First-principles data

| Compound | Space group | Theory | Remark | Lowest optical-branch frequency at the BZ center (negative for an imaginary mode) [1/cm] |
|---|---|---|---|---|
| ScRhNiSn | F-43m | BEEF-vdW | - | 107.7 |
| Zr5Ni2Ag | P-4m2 | SevenNet-0 (machine-learned potential) | - | 48.17 |
| Mg6CdAl | P4/mmm | SevenNet-l3i5 (machine-learned potential) | - | 77.60 |
| FeNi2Co2Pt4 | Cm | PET-OMat-S (machine-learned potential) | - | 79.71 |
| Nb4Co3Ni3Ga2 | Pm | PET-OMat-S (machine-learned potential) | - | 63.83 |
| Co4AgSn5 | P4/mmm | r2SCAN | doubtful | -42.48 |
| MgNi2Al | P4/mmm | HSE06 | - | 164.3 |
| Mn13Fe3 | Amm2 | PBEsol | doubtful | 131.1 |
| Cs2GeCl3Br | I4mm | PBEsol | - | -70.55 |
| Fe3Co3Pt2 | P4mm | EAM (force field) | doubtful: it relaxed to a cell whose proportions differ from the given one's by over 8% | 79.52 |
| Mn6AlGe | P-6m2 | PBEsol | not the ground state | 73.55 |
| CeBiTe | P4/nmm | PET-OMat-S (machine-learned potential) | - | 46.95 |